tetragonal ZrSc4Mg in #123 was studied in HSE, where its electronic DOS in a window of about ±0.4 eV centered on the Fermi energy equals 1.061 states/eV per atom. tetragonal Zn2La3 in #139 was studied in r2SCAN+SOC, where its electronic DOS in a window of about ±0.4 eV centered on the Fermi energy equals 0.992 states/eV per atom. Within GGA-PBEsol, Fe4BiAs in Imma is found to have an electronic DOS in a window of about ±0.4 eV centered on the Fermi energy of 0.825 states/eV per atom, a degree of spin polarisation around E_F of -24.66 %, a G_H of 33.01 GPa, an E_Hill of 87.28 GPa, a largest atomic spin magnetic moment of 2.618 μB and a VRH Poisson's ratio of 0.322. orthorhombic ZnRh2Nb in #69 was studied in r²SCAN, where its electronic DOS in a window of about ±0.4 eV centered on the Fermi energy equals 0.365 states/eV per atom. Within TPSS, orthorhombic SnIn3Ag2 in #42 is found to have an electronic DOS in a window of about ±0.4 eV centered on the Fermi energy of 0.368 states/eV per atom. NbZr5N6 in P4/mmm was studied in GGA-PBEsol, where its electronic DOS in a window of about ±0.4 eV centered on the Fermi energy equals 0.349 states/eV per atom, its G_H equals 157.4 GPa, its E_Hill equals 397.0 GPa, its single-crystal elastic constant C11 equals 485.7 GPa, its single-crystal elastic constant C12 equals 238.1 GPa and its single-crystal elastic constant C13 equals 114.6 GPa. Within rev-vdW-DF2, monoclinic In2TaF8 in #12 is found to have an electronic DOS in a window of about ±0.4 eV centered on the Fermi energy of 0.077 states/eV per atom. Within GGA-PBEsol, HfTiGeSi3 in C2 is found to have an electronic DOS in a window of about ±0.4 eV centered on the Fermi energy of 0.341 states/eV per atom. orthorhombic PtNiPd8 in #65 was studied in r²SCAN, where its electronic DOS in a window of about ±0.4 eV centered on the Fermi energy equals 1.299 states/eV per atom, its degree of spin polarisation around E_F equals -37.17 % and its largest atomic spin magnetic moment equals 1.143 μB. Hf2ZrTa3Fe6 in Cmmm was studied in GGA-PBEsol, where its electronic DOS in a window of about ±0.4 eV centered on the Fermi energy equals 0.748 states/eV per atom, its degree of spin polarisation around E_F equals 48.26 %, its G_H equals 71.28 GPa, its E_Hill equals 191.7 GPa, its largest atomic spin magnetic moment equals 0.701 μB and its VRH Poisson's ratio equals 0.345. Within HSE, cubic PtPdNb6 in #200 is found to have an electronic DOS in a window of about ±0.4 eV centered on the Fermi energy of 0.759 states/eV per atom. tetragonal Zr2Sc8CdMg in #139 was studied in DFT-LDA, where its electronic DOS in a window of about ±0.4 eV centered on the Fermi energy equals 1.487 states/eV per atom.